crystal  case  functional  remark  result
aqueous-phase Si(OH)3-SiH2CH3  dash indicates the target bond, before onset of attack  ωB97M-V/SMD//B3LYP-D4  -  Si-Si Wiberg bond order (bond to the leaving group) 0.89; intrinsic atomic orbital charge on the central Si 1.54 e; intrinsic atomic orbital charge on the leaving Si 0.54 e; HOMO energy -9.829 eV; LUMO energy (may be a diffuse state) 0.743 eV
reaction of surface-bound MoO2(NH2)Cl with one hydrogen adatom that leaves MoO2(NH2) and HCl adsorbed on the Mo/N-terminated (001) face of beta-phase Mo2N  -  harmonic transition-state theory on optB88-vdW//rev-vdW-DF2  the same calculation in rev-vdW-DF2 missed its lab check on barriers; probably too high; only an estimate, as no saddle converged  log10 of the forward rate constant in s⁻¹ (200 °C, per site at unit coverages) -11.1; log10 of the forward rate constant in s⁻¹ (300 °C, per site at unit coverages) -6.4; log10 of the forward rate constant in s⁻¹ (400 °C, per site at unit coverages) -3.1; log10 of the backward rate constant in s⁻¹ (300 °C, per site at unit coverages) 13.1